Simulation summary

At the PBEsol+DMFT level, a neutral Si vacancy (5-fold site) in BaFeSi3 (I4mm) (25-atom cell) shows a largest persistent d-electron local moment in the paramagnet of 1.862 μB and a max. d-shell μ$_{inst}$ of 2.193 μB.

At the PBEsol+DMFT level, orthorhombic CaV$_2$O$_4$ (Cmcm, #63) shows a largest persistent d-electron local moment in the paramagnet of 1.915 μB and a max. d-shell μ$_{inst}$ of 2.134 μB.